| compound | space group | theory | calculated bandgap with any SOC correction, minus the depth of the hole polaron level [eV] |
|---|---|---|---|
| monoclinic C4H6O5N6 | P21 | derived from HSE06, and from the study of self-trapping (r2SCAN+rVV10, with the carrier's self-interaction removed), with any spin-orbit correction | 2.42 |